Simulation summary

surface dissociation step RuF5* + * → RuF4* + F* on Al/Ru-terminated RuAl(110); rev-vdW-DF2 (remark: this method missed its lab check; it probably has a faster way to split; further bonds break past the saddle); intrinsic activation energy of the surface step, from the adsorbed reactant 0.10 eV; apparent activation energy relative to the gas-phase reactant -5.33 eV
the reaction MoO2I* → MoOI* + O* on Mo(110) precovered with 6.2 O per nm², 1.12 nm² cell; RPBE//rev-vdW-DF2 (remark: the layer rearranges into a higher form than its reference, and a lower one may exist); intrinsic activation energy of the surface step, from the adsorbed reactant 0.28 eV
the reaction Ru(C2H5)Cp(CO)2* → Ru(C2H5)Cp(CO)* + CO* on Ru(10-15) precovered with 1.8 (Cp) per nm², 1.69 nm² cell; rev-vdW-DF2 (remark: this method missed its lab check on clean surfaces' barriers); intrinsic activation energy of the surface step, from the adsorbed reactant 0.02 eV; apparent activation energy relative to the gas-phase reactant -3.11 eV
the reaction HfCpCl3* → HfCpCl2* + Cl* on Si-terminated HfSi(210) (axes b < c < a); optB88-vdW//rev-vdW-DF2 (remark: the same calculation in rev-vdW-DF2 missed its lab check); intrinsic activation energy of the surface step, from the adsorbed reactant 0.41 eV; apparent activation energy relative to the gas-phase reactant -1.99 eV
formation of 2 O* from surface-bound O2 on the (111) facet of Ir with 1.2 Cp rings per nm² already adsorbed, surface cell area 1.61 nm²; rev-vdW-DF2 (remark: this method missed its lab check on clean surfaces' barriers); intrinsic activation energy of the surface step, from the adsorbed reactant 0.10 eV; reverse activation barrier from the separately adsorbed products 2.38 eV
elementary step RhCl(PF3)2* → Rh(PF3)2* + Cl* on CH3-covered Rh(211) with 7.9 preadsorbed CH3 per nm², surface cell area 1.78 nm²; RPBE//rev-vdW-DF2 (remark: the layer rearranges into a higher form than its reference, and a lower one may exist; a pose with a barely broken bond is lower; an adsorbed state may be short-lived; the barrier may be too high, as the path starts above the reactants' lowest state; the saddle has no imaginary mode on a rigid slab; the search may have missed a lower arrangement of the layer; the reactant is unbound in this method, so this means little); intrinsic activation energy of the surface step, from the adsorbed reactant 0.57 eV
reaction N2* → 2 N* on Mo/Si-terminated tetragonal MoSi2(110); optB88-vdW//rev-vdW-DF2 (remark: the same calculation in rev-vdW-DF2 missed its lab check); intrinsic activation energy of the surface step, from the adsorbed reactant 1.16 eV; apparent activation energy relative to the gas-phase reactant 0.16 eV
reaction Zr(cyclo[C(CH2)CHCHCHCH])* → Zr* + cyclo[C(CH2)CHCHCHCH]* on Si-terminated ZrSi2(021) (axes c < a < b); RPBE//rev-vdW-DF2 (remark: a much lower path may exist); intrinsic activation energy of the surface step, from the adsorbed reactant 2.68 eV
reaction Al(Me-amd)(CH3)* → Al(CH3)* + Me-amd* on Al/Cu-terminated θ-CuAl2(101), Me-amd: N,N'-dimethylacetamidinate; RPBE//rev-vdW-DF2; intrinsic activation energy of the surface step, from the adsorbed reactant 0.65 eV
the reaction Si2H6* → SiH3SiH2* + H* on Ni-terminated δ-Ni2Si(100) (axes b < a < c) precovered with 5.7 Cl per nm², 1.05 nm² cell; RPBE//rev-vdW-DF2 (remark: the layer rearranges into a higher form than its reference, and a lower one may exist; it may split as it lands; the barrier may be too high, as the path starts above the reactants' lowest state; the saddle has no imaginary mode on a rigid slab); intrinsic activation energy of the surface step, from the adsorbed reactant 0.82 eV
CH3CHOH* → CH3CHO* + H* on Ni(111); rev-vdW-DF2 (remark: this method missed its lab check); intrinsic activation energy of the surface step, from the adsorbed reactant 0.66 eV
CH2C(CH2)NCCH2* → CH2CNCCH2* + CH2* on Co/Si-terminated CoSi2(110); r2SCAN+rVV10//rev-vdW-DF2 (remark: the same calculation in rev-vdW-DF2 missed its lab check); intrinsic activation energy of the surface step, from the adsorbed reactant 1.38 eV
SiH3Cl* → SiH2Cl* + H* on Si-terminated C54-TiSi2(111) with preadsorbed C6H6 at 1.7 nm⁻², surface cell area 1.82 nm²; optB88-vdW//rev-vdW-DF2 (remark: the same calculation in rev-vdW-DF2 missed its lab check on clean surfaces' barriers; a pose with a barely broken bond is lower; an adsorbed state may be short-lived); intrinsic activation energy of the surface step, from the adsorbed reactant 0.02 eV
the reaction SiBr2Cl* → SiBrCl* + Br* on Sc/Si-terminated ScSi(010) (axes c < a < b); RPBE//rev-vdW-DF2 (remark: the saddle has no imaginary mode on a rigid slab; the barrier may be too low, as DFT didn't follow the whole path); intrinsic activation energy of the surface step, from the adsorbed reactant 0.02 eV
surface reaction CHCCHCC(ads) → CCCHCC(ads) + H(ads) on Al/Co-terminated CoAl(110) initially covered with 3.3 I adatoms per nm², surface cell area 0.91 nm²; optB88-vdW//rev-vdW-DF2 (remark: the same calculation in rev-vdW-DF2 missed its lab check on clean surfaces' barriers; the barrier may be too high, as the path starts above the reactants' lowest state); intrinsic activation energy of the surface step, from the adsorbed reactant 1.23 eV; reverse activation barrier from the separately adsorbed products 1.05 eV; ΔETS relative to the clean surface (gas-phase reference for both) 0.96 eV
SiH4* → SiH3* + H* on Mo3Si(110), Si-terminated, 3.0 CO nm⁻² precoverage, surface cell area 1.35 nm²; RPBE//rev-vdW-DF2; intrinsic activation energy of the surface step, from the adsorbed reactant 0.24 eV; reverse activation barrier from the separately adsorbed products 0.05 eV; apparent activation energy relative to the gas-phase reactant -0.58 eV; ΔETS relative to the clean surface (gas-phase reference for both) 0.06 eV
the reaction Al(MeCp)I2* → Al(MeCp)I* + I* on Al-terminated D023-ZrAl3(110); optB88-vdW//rev-vdW-DF2 (remark: the same calculation in rev-vdW-DF2 missed its lab check); intrinsic activation energy of the surface step, from the adsorbed reactant 0.10 eV; apparent activation energy relative to the gas-phase reactant -2.41 eV
CCHCHCC(ads) → CHCHC(ads) + C2(ads) on η2-phase CuAl(001), Al/Cu-terminated, Miller indices referred to axes b < c < a; optB88-vdW//rev-vdW-DF2 (remark: the same calculation in rev-vdW-DF2 missed its lab check); intrinsic activation energy of the surface step, from the adsorbed reactant 1.76 eV
the reaction CoCp2* → Co(Cp)* + (Cp)* on Co/Si-terminated CoSi(100) precovered with 20.5 Co per nm², 1.56 nm² cell; rev-vdW-DF2 (remark: this method missed its lab check on clean surfaces' barriers; it may split as it lands; the path may rise further; only an estimate, as no saddle converged); intrinsic activation energy of the surface step, from the adsorbed reactant 0.91 eV
Ni(PF3)4* → Ni(PF3)3* + PF3* on the (111) face of NiSi, Ni/Si-terminated, with 5.2 Cl nm⁻² preadsorbed, surface cell area 1.54 nm²; optB88-vdW//rev-vdW-DF2 (remark: the same calculation in rev-vdW-DF2 missed its lab check on clean surfaces' barriers; the barrier may be too high, as the path starts above the reactants' lowest state; the layer rearranges into a higher form than its reference, and a lower one may exist; the search may have missed a lower arrangement of the layer); intrinsic activation energy of the surface step, from the adsorbed reactant 1.53 eV; apparent activation energy relative to the gas-phase reactant 0.76 eV
NH3(a) → NH2(a) + H(a) on the Al-terminated (10-11) face of Ni2Al3; r2SCAN+rVV10//rev-vdW-DF2 (remark: the same calculation in rev-vdW-DF2 missed its lab check); intrinsic activation energy of the surface step, from the adsorbed reactant 0.96 eV; apparent activation energy relative to the gas-phase reactant -0.27 eV
surface reaction Ta(CH3)2(NH)* → Ta(CH3)2* + NH* on the N termination of ε-phase TaN(10-11); optB88-vdW//rev-vdW-DF2 (remark: the same calculation in rev-vdW-DF2 missed its lab check; the saddle has no imaginary mode on a rigid slab); intrinsic activation energy of the surface step, from the adsorbed reactant 0.99 eV
CH3CNCH(CH2)CH2* dissociation to CH2CH(CH2)N* + CH3C* on NiAl(100)-Al; RPBE//rev-vdW-DF2; intrinsic activation energy of the surface step, from the adsorbed reactant 0.67 eV
reaction RuCl4* → RuCl3* + Cl* on Ru/Si-terminated CsCl-type RuSi(110) precovered with 6.2 Cl per nm², surface cell area 0.97 nm²; RPBE//rev-vdW-DF2 (remark: the surface itself rearranges; the layer rearranges into a higher form than its reference, and a lower one may exist; an adsorbed state may be short-lived; the saddle has no imaginary mode on a rigid slab; the search may have missed a lower arrangement of the layer; the reactant is unbound in this method, so this means little; the top lies below the separated reactants or products); intrinsic activation energy of the surface step, from the adsorbed reactant -0.17 eV